Simulation summary

Measurements on Mg1 O1 (Fm-3m) find an electron affinity of 1 eV. HSE06@PBE gives a (001) slab of Mg1 O1 (4.2 Å slab) a conduction band minimum below the vacuum level of 1.53 eV.
DFT-r2SCAN gives a Zn dopant on a Pt site (ZnPt) in Pt1 Si2 Zr1 (space group Pmn2_1, no. 31) (1 out of 8) (remark: doubtful: it includes the strain energy of another functional's geometry) a substitutional energy of 2.22 eV.
DFT (LDA) predicts that a neutral Al-site vacancy (VAl) in Al1 C2 Ge1 Ti4 (space group P-6m2, no. 187) ((0001) biaxial strain ε = -1.2% (indexed on the ordered crystal's axes), 32 atoms per cell, elemental reference states) (remark: doubtful: it includes the strain energy of another functional's geometry) has a formation enthalpy of 3.22 eV.
SevenNet-l3i5 (machine-learned potential) predicts that a S dopant on a Te site (STe) in NaCl-type CaTe (1 out of 16) has a substitutional energy of -0.61 eV.